DFT results

At the r2SCAN+rVV10 level, MnMg₂IBr₅ (space group #8) (spin-polarized, FM) shows an atomic volume of 28.0 Å3/atom.

According to DFT-r2SCAN, TaMoCo₃Cu intermetallic (space group #160) has an atomic volume of 12.8 Å3/atom.